Calculated properties

| Formula | System | Theory | Remark | Result |
|---|---|---|---|---|
| bare NiAl(110) | Ti atom (bonded to 4 Cl, and to Ni of the surface) of intact adsorbed TiCl4, coverage 1.08 per nm² | r²SCAN+rVV10 | - | bond distance R(Ti–Cl) 2.38 Å; Ti(adsorbate)-Ni(surface) bond distance 2.24 Å; z coordinate relative to the highest non-hydrogen atom of the slab without adsorbate 2.1 Å |
| clean (100) surface of TiN | Ti atom (bonded to 4 Cl, and to N of the surface) of intact adsorbed TiCl4, areal coverage of 0.86 per square nanometer | r²SCAN+rVV10 | - | bond distance R(Ti–Cl) 2.38 Å; Ti(adsorbate)-N(surface) bond distance 1.95 Å; z coordinate relative to the highest non-hydrogen atom of the slab without adsorbate 2.0 Å |
| hydroxylated (001) face of anatase-phase TiO2 bearing 4.7 terminal OH groups per square nanometer | Ti atom (in Cl2Ti; bonded to 2 Cl, and to 2 O of the surface) of the adsorbed product of the step O-H* + O-TiCl3* → (O)2TiCl2* + HCl (earlier: TiCl4 binds at O-H and loses Cl as HCl), areal coverage of 0.78 per square nanometer | r²SCAN+rVV10 | the real surface's full reconstruction is left out; the product may have lower forms | bond distance R(Ti–Cl) 2.22 Å; Ti(adsorbate)-O(surface) bond distance 1.76 Å; z coordinate relative to the highest non-hydrogen atom of the slab without adsorbate 1.1 Å |
| uncovered (110) face of molybdenum | Ti atom (in ClTi; bonded to Cl, and to 4 Mo of the surface) of the adsorbed product of the step TiCl2* → TiCl* + Cl* (earlier: TiCl4 dissociates at its bond to Cl, then the fragment gives Cl to the face), areal coverage of 0.89 per square nanometer | r²SCAN+rVV10 | the product may have lower forms | bond distance R(Ti–Cl) 2.33 Å; shortest Ti–Mo_surf bond distance 2.54 Å; max. Ti-Mo bond length (adsorbate-substrate) 2.93 Å; z coordinate relative to the highest non-hydrogen atom of the slab without adsorbate 2.0 Å |